DFT results

Se (P3121), I substituting for Se, 1 in 27
functional: PBE+D3
computed widest gap in the density of states around EF: 0.204 eV
computed gap between the highest occupied and lowest unoccupied levels: 0.000 eV
measured: undoped Se (gray, helical chains, P3121): band gap = 1.84 eV

Bi2Sb2SeSTe4, sheet
functional: DFT (PBE)
remark: doubtful
electron affinity χ: 3.2 eV

Ta4NbVC4 (C2/m)
functional: PET-OMat-S (machine-learned potential)
isotropic shear modulus μ (Hill approximation): 133.8 GPa
Young's modulus (Voigt–Reuss–Hill average): 340.6 GPa
ν_VRH: 0.273

ordered ZnSe0.75S0.25 (P-43m)
functional: revPBE
computed band gap: 1.3 eV

yttrium hexaboride (Pm-3m), neutral Vac_B center, 28 atoms per supercell
functional: LAK
DOS within ~0.4 eV of EF: 0.135 states/eV per atom

orthorhombic platinum monosilicide (Pnma), (1 0 0) surface plane, 5.6 Å thin film
functional: optB88-vdW
DOS within ~0.2 eV of EF: 0.543 states/eV per atom

CuAl3 (P4/mmm), (1 1 0) surface plane, 7.9 Å thin film
functional: DFT (PBE)
remark: doubtful: the k-mesh, or the interpolation on it, may be too coarse
DOS within ~0.2 eV of EF: 0.424 states/eV per atom

HfTaNbC3 (P3m1), Zr_Nb center, 1 of 4 replaced
functional: DFT (PBEsol)
DOS within ~0.4 eV of EF: 0.278 states/eV per atom

SnPb3Se4 (Pm-3m), neutral Sn-on-Se antisite (next to 4 Pb and 2 Sn), 32-atom cell, from the pure elements
functional: PET-OMAD-S (machine-learned potential)
energy of formation: 1.8 eV

GaAl2As3 (I-4m2), (1 0 0) surface plane, 10.0 Å thin film
functional: HSE06@PBE
computed smallest direct gap: 1.920 eV

face-centered cubic elemental ruthenium, Co_Ru center, 1 of 27 replaced
functional: DFT (PBE)
length of lattice vector a: 3.798 Å
average distance from the dopant site to its 12 nearest neighbors: 2.679 Å
volume change per atom: -0.756 %

Hg6SeTe5 (Cm), (0 1 0) surface plane, 13.7 Å thin film
functional: DFT (PBEsol)
average nearest-neighbor distance: 2.729 Å
film thickness (nucleus to nucleus): 11.91 Å
minimum distance between any two atoms: 2.613 Å

CaBi2, slab model of the (001) surface, approximately 9 Å thick
functional: r2SCAN meta-GGA
remark: doubtful
DOS within ~0.2 eV of EF: 0.416 states/eV per atom

Ti3MoSi2C6 (C2), (1 0 0) surface plane, 14.5 Å thin film
functional: PET-OMAD-S (machine-learned potential)
surface energy γ: 1.7 J/m^2

ordered Sn0.5Ge0.5Se, 2D form
functional: r²SCAN+rVV10
remark: doubtful
ionisation energy: 5.0 eV

NiPt15 (Im-3m)
functional: LDA (VWN)
DOS within ~0.4 eV of EF: 1.631 states/eV per atom

ordered Hf0.5Ti0.5O2 (Pmn21), Sc_Ti center, 1 of 4 replaced
functional: DFT (PBE)
computed widest gap in the density of states around EF: 3.440 eV
computed gap between the highest occupied and lowest unoccupied levels: 0.000 eV
measured: Hf0.5Ti0.5O2 (orthorhombic, Pbcn): optical gap = 3.42 eV (nanostructure, nanocrystalline sputtered film, allowed indirect transition, optical transmission)

In2CO (P3m1), (11-20) surface plane, 7.4 Å thin film
functional: DFT (PBE)
electron affinity χ: 4.9 eV

Cr3Te2Se (P-6m2), (11-20) surface plane, 5.7 Å thin film
functional: DFT (PBE)
DOS within ~0.2 eV of EF: 0.351 states/eV per atom
spin polarization ratio near the Fermi energy: 97.39 %
maximum atom-resolved spin moment: 4.334 Bohr magnetons

NaLiTaNbS6 (R3)
functional: DFT (PBE)
density ρ: 3.951 g/cm3
average nearest-neighbor distance: 2.390 Å
length of lattice vector a: 6.524 Å
c: 16.97 Å
average bond length from Li to its 6 closest atoms: 2.650 Å
average bond length from Na to its 6 closest atoms: 2.837 Å

niobium(IV) sulfide (I41/amd), (0 0 1) surface plane, 9.5 Å thin film
functional: DFT (PBEsol)
E_vac − EF: 5.1 eV

In2AlGaSb4 (P-42m)
functional: DFT (PBEsol)
remark: doubtful: the gap is so narrow that the bands may be crossed or inverted
computed band gap: 0.0 eV

PdNiGeSi (Pmn21)
functional: revTPSS
remark: doubtful: it includes the strain energy of another functional's geometry
formation energy per atom: -0.5 eV per atom

MnCoNi6 (P4/mmm), neutral Vac_Mn center, 32 atoms per supercell
functional: DFT (PBE)
average outward breathing displacement of the defect's nearest neighbours: -0.036 Å
largest displacement magnitude among host-lattice atoms: 0.054 Å

Li3NbS4 (P-43m)
functional: PET-OMAD-S (machine-learned potential)
formation energy per atom: -1.1 eV per atom

Pb3GeSe4 (I4/mmm)
functional: DFT-LDA
elastic constant C44: 22.09 GPa
ω_max(Γ) of the simulation cell: 151.7 cm^-1
ν_VRH: 0.252
isotropic aggregate VP: 3.675 km s⁻¹
isotropic aggregate VS: 2.115 km s⁻¹
Debye temperature ΘD from the average sound velocity: 237.1 K

Ge6S2SeTe3 (P1), As_S center (site 1 of 2), 1 of 4 replaced
functional: DFT (PBEsol)
substitution energy E_sub: 0.7 eV

1T-stannic selenide, 2D form, layer count 2
functional: DFT-LDA
cleaving energy: 0.2 J/m^2

InAlPAs (R3m), neutral As_i center, 32-atom cell, chemical potentials of the pure elements
functional: r2SCAN meta-GGA
energy of formation: 3.2 eV

Ta2Se (P4/nmm), (1 0 0) surface plane, 8.4 Å thin film
functional: DFT (PBEsol)
surface energy γ: 2.1 J/m^2

fcc palladium
functional: DFT (PBEsol)
bulk modulus: 204 GPa
measured: bulk modulus = 176 GPa (polycrystal)

Sc3InN4 (Cmmm), neutral N interstitial, 32-atom cell, from the pure elements
functional: MACE-MPA-0 (machine-learned potential)
energy of formation: 3.3 eV